Simulation summary

DFT (LDA) predicts that a sheet of NbTe2 (remark: without LO-TO splitting) has a highest zone-center phonon frequency of 286 cm⁻¹.
AM05 predicts that HfWMo2N4 (C2/m) (+3% biaxial strain in the (001) plane) has a density of states within about 0.2 eV of the Fermi level of 0.385 states/eV per atom.
DFT-PBEsol gives Ni6MoSi6 (P6/mmm) (remark: doubtful) a density of states within about 0.4 eV of the Fermi level of 0.428 states/eV per atom.
r2SCAN+D3(BJ) predicts that Zr3Se2S4 (P-1) (remark: doubtful) has a mean electron effective mass of 0.60 electron masses.